Computed values

| Formula | Symmetry | Case | Theory | Largest spin moment on one atom [μB] |
|---|---|---|---|---|
| CrLiPBr | P3m1 | (11-20) slab, t_film = 3.5 Å | DFT (PBE) | 3.475 |
| Zn4CoO5 | Immm | - | DFT (PBE) | 2.573 |
| FeMgF4 | Cmmm | - | DFT (PBE) | 3.674 |
| alpha-titanium tribromide | - | - | r2SCAN+rVV10 | 0.889 |